Computed values

Q: What does HSE06 give for a N atom occupying an O lattice site in cassiterite (SnO2) (charge +3, spin 1, about C1 symmetry, nucleus: Sn with 6 O at 1.96 to 2.30 Å, 3.15 Å from the atom with the most spin) (remark: this charge is never the stable one; the isotropic part lacks core polarization)?
A: The smallest-magnitude principal value of the ¹¹⁹Sn hyperfine tensor is -29.3 MHz, the intermediate-magnitude principal value of the ¹¹⁹Sn hyperfine tensor is -30.6 MHz and the A(¹¹⁹Sn) principal value (largest in magnitude) is -50.9 MHz.